Calculated properties

| compound | symmetry | system | method | mean outward displacement of first-shell atoms from the defect site [Å] | maximum host-atom displacement [Å] |
|---|---|---|---|---|---|
| Al2Ga2PAs3 | Pm, no. 6 | neutral Al-on-As antisite (site 1 of 3), simulation box of 32 atoms | PBEsol | 0.046 | 0.122 |
| ordered TiGa0.5Al0.5 | Pmmm, no. 47 | neutral Ti vacancy, simulation box of 32 atoms | PBE | -0.031 | 0.100 |